When monoclinic (P21/c) Hf0.25Zr0.75O2 with Si on 6.25% of the cation sites (stress-free, one quasi-random Zr23Hf7Si2O64 cell) is calculated with r2SCAN+rVV10, the effective coordination number of O is 3.1 and the mean bond length of O is 2.074 Å. We ran r2SCAN+rVV10 on Al,Gd-codoped m-HfO2 (P21/c), 6.25% Al and 6.25% Gd per cation site, compensating V_O on 3.12% of O sites (relaxed lattice parameters and positions (zero stress), one Hf28Al2Gd2O62 SQS, no configurational averaging) and found that its effective coordination number of O is 3.2 and its mean bond length of O is 2.104 Å.